V3Mo2 (space group R-3m), at 12 GPa | HSE | theoretical E_g: 0.00 eV